MgSe2O5 (Pbcn), neutral O vacancy (site 2 of 3), 32-atom cell, from the pure elements by PBE (remark: doubtful: it includes the strain energy of another functional's geometry) => energy of formation 2.0 eV
tetragonal Ba2SrTi3O9 (P4mm), neutral oxygen vacancy (site 3 of 6), vs. pure elements, 30 atoms/cell by LDA => energy of formation 5.9 eV
orthorhombic Mg2CdZnO4 (Pmm2), neutral oxygen vacancy (site 2 of 4), vs. pure elements, 32 atoms/cell by LDA (remark: doubtful: it includes the strain energy of another functional's geometry) => energy of formation 6.0 eV
orthorhombic TaNb2N3 (Amm2), neutral tantalum vacancy, vs. pure elements, 30 atoms/cell by PET-OMat-S (machine-learned potential) => energy of formation 2.7 eV
wurtzite AlP (P63mc), neutral O interstitial, 48-atom cell, P-rich by SevenNet-l3i5 (machine-learned potential) => energy of formation -1.8 eV
RuB2-type osmium diboride, neutral boron vacancy, B-rich limit, 24-atom supercell by r2SCAN => energy of formation 0.9 eV
trigonal Hf2TiCN2 (P-3m1), neutral nitrogen vacancy, vs. pure elements, 24 atoms/cell by PET-OMat-S (machine-learned potential) => energy of formation 3.1 eV
K2SbNbO6 (Pmm2), neutral Sb vacancy, 40-atom cell, from the pure elements by PET-OMat-S (machine-learned potential) => energy of formation 10.6 eV
tetragonal NbW2CrP2 (P4mm), neutral chromium-on-phosphorus antisite defect (next to 1 Nb, 8 P and 5 W), vs. pure elements, 24 atoms/cell by MACE-MPA-0 (machine-learned potential) => energy of formation 1.8 eV
trigonal In3AlGa2P3As3 (P31m), neutral phosphorus-on-arsenic antisite defect (next to 1 Al and 3 In), vs. pure elements, 36 atoms/cell by PBE => energy of formation -0.2 eV
InGa4N5 (I-4), neutral N vacancy (next to 3 Ga and 1 In), 30-atom cell, from the pure elements by LDA (remark: doubtful: it includes the strain energy of another functional's geometry) => energy of formation 3.5 eV
trigonal TaW2MoN4 (P3m1), neutral tungsten-on-molybdenum antisite defect, vs. pure elements, 32 atoms/cell by r2SCAN+SOC (remark: doubtful: it includes the strain energy of another functional's geometry) => energy of formation 0.3 eV